DFT results

1. GaAlN2 (space group Pca21): HSE06@PBE computed band gap 4.35 eV
2. BaCoO2 (10-10) (space group P3_121, #152), 6.6-Å-thick slab: PBEsol+DMFT computed band gap 2.42 eV
3. NiCu3 (space group C2/m, #12), neutral vacancy on the Cu sublattice (V_{Cu}) (site 3 of 3), 32-atom host supercell, Cu-rich regime: BLYP (remark: doubtful: it includes the strain energy of another functional's geometry) formation energy 0.37 eV
4. Ag7Cu3 (010) (space group Amm2, #38), 7.9-Å-thick slab: GGA-PBEsol work function 4.41 eV
5. PtAuPdCu3 (space group I4/mmm, #139): PET-OMat-S (machine-learned potential) shear modulus (Hill average) 44.52 GPa, Young's modulus (Hill average) 122.3 GPa, highest zone-centre vibration of the computed cell 217.8 cm⁻¹, energy of mixing from Pt2PdCu3 and Au2PdCu3 in the P4/mmm structure -9.397 meV/atom, Poisson's ratio (Hill average) 0.373, longitudinal speed of sound in a polycrystal 4.032 km/s
6. Pd5Au (space group C2/m, #12), neutral vacancy on the Pd sublattice (V_{Pd}) (site 3 of 3), 36 atoms per supercell: HSE density of states within about 0.4 eV of the Fermi level 1.117 states/eV per atom
7. Zr2ZnN (100) (space group Cmcm, #63), 8.1-Å-thick slab: r²SCAN work function 3.13 eV
8. MgCu3Zn2 (space group P63/mmc), (10-10) surface, 7.2 Å film: WC work function 3.97 eV
9. ordered Mg0.5Cd0.5S0.5Se0.5 (010) (space group Pmc2_1, #26), 14.4-Å-thick slab: HSE ionization energy 6.70 eV
10. CaRh3Sn2 (space group P6mm, #183), Ta-for-Ca substitution (Ta_{Ca}), substituted fraction x = 1/6: r²SCAN+rVV10+SOC substitution energy 2.03 eV
11. ZrS2, Se substituting for S in a sheet, 2.08% Se: GGA-PBEsol electron affinity 5.35 eV
12. Mg2CdSe3 (space group Cc, #9): SevenNet-l3i5 (machine-learned potential) volume 28.0 Å³ per atom